Simulation summary

* Ti3IrO in Cmcm, (110) surface, 5.7 Å film: r2SCAN meta-GGA DOS within ~0.4 eV of EF 0.644 states/eV per atom
* LaRh2P2 in P4/nmm: AM05 DOS within ~0.4 eV of EF 0.541 states/eV per atom
* In4Ga3Te6Se in P-1, neutral Se interstitial, 28-atom cell: DFT-LDA DOS within ~0.4 eV of EF 0.423 states/eV per atom
* BaLaGeSn in Amm2, No. 38: r2SCAN+D3(BJ) DOS within ~0.4 eV of EF 0.725 states/eV per atom